Ti5TaC5 (P-1) / HSE06 / density of states within about 0.4 eV of the Fermi energy 0.276 states/eV per atom